First-principles data

* Ba2Sb (space group I4/mmm, tetragonal): PET-MAD-S 1.6 (machine-learned potential) mean atomic volume 42.8 Å^3/atom